First-principles data

When FeCoPdNi in Pmmm is calculated with PBEsol, the lattice parameter a is 3.561 angstrom, the lattice constant b is 3.582 angstrom and the lattice parameter c is 3.693 angstrom.
When a S dopant on an O site (SO) (site 9 of 9) in Na5H7Se4O18 in P-1 (1 of 18 replaced) is calculated with r2SCAN, the lattice parameter a is 6.037 angstrom, the lattice constant b is 7.322 angstrom, the lattice parameter c is 10.13 angstrom, the mean distance between the dopant and its 2 nearest neighbours is 1.344 angstrom and the change in average atomic volume is 6.183 %.